At the PBE+D3(BJ) level, ordered Cd0.5Hg0.5S [P-4m2] (remark: without LO-TO splitting) shows a highest Γ-point phonon frequency of 277 cm^-1.
According to PBEsol, Pb2HfSnO6 [Pmm2] (remark: without LO-TO splitting) has a highest Γ-point phonon frequency of 728 cm^-1.
According to PET-MAD-S 1.6 (machine-learned potential), AlB4Sb5 [R3m] (remark: without LO-TO splitting) has a highest Γ-point phonon frequency of 591 cm^-1.
According to PBEsol, ordered Cd0.5Zn0.5Se [P6_3mc] (-1.5% biaxial strain in the (0001) plane) (remark: without LO-TO splitting) has a highest Γ-point phonon frequency of 236 cm^-1.
According to r2SCAN, a two-dimensional (2D) nanosheet of boron nitride (-1% biaxial strain in its plane) (remark: without LO-TO splitting) has a highest Γ-point phonon frequency of 1419 cm^-1.
At the PBE+D3(BJ) level, In4Te2SeS [P3m1] (remark: without LO-TO splitting) shows a highest Γ-point phonon frequency of 227 cm^-1.
According to WC, BaGeF6 [R-3m] (+2.4% biaxial strain in the (0001) plane) (remark: without LO-TO splitting) has a highest Γ-point phonon frequency of 566 cm^-1.
According to PBEsol, SrNbO3 [Pm-3m] (at 20 GPa) (remark: without LO-TO splitting) has a highest Γ-point phonon frequency of 758 cm^-1.
According to PET-OMat-S (machine-learned potential), Pt2Ni2GeSi3 [Pm] (remark: without LO-TO splitting) has a highest Γ-point phonon frequency of 381 cm^-1.
At the PET-MAD-S 1.6 (machine-learned potential) level, TaNb2P3 [I4/mmm] (remark: without LO-TO splitting) shows a highest Γ-point phonon frequency of 372 cm^-1.
Measurements on SnTe (Fm-3m) find a zone-centre TO phonon of 3.2 meV, or 25.8 cm⁻¹ (rock salt, 4 K). According to PBEsol, rock-salt tin(II) telluride [Fm-3m] (remark: without LO-TO splitting) has a highest Γ-point phonon frequency of 37 cm^-1.
At the r2SCAN level, rock-salt titanium monocarbide (remark: without LO-TO splitting) shows a highest Γ-point phonon frequency of 510 cm^-1.
At the PBE+D3(BJ) level, LiCd2 [P6/mmm] (remark: without LO-TO splitting) shows a highest Γ-point phonon frequency of 218 cm^-1.
According to LDA, ordered Ge0.75Si0.25 [P-3m1] (+2% biaxial strain in the (11-20) plane) (remark: without LO-TO splitting) has a highest Γ-point phonon frequency of 389 cm^-1.
At the PET-MAD-S 1.6 (machine-learned potential) level, ordered Ba0.5Sr0.5O [R-3m] (+1.5% shear strain between [0001] and [11-20]) (remark: without LO-TO splitting) shows a highest Γ-point phonon frequency of 417 cm^-1.
At the SevenNet-l3i5 (machine-learned potential) level, CoAuNi2Si4 [Pm] (remark: without LO-TO splitting) shows a highest Γ-point phonon frequency of 402 cm^-1.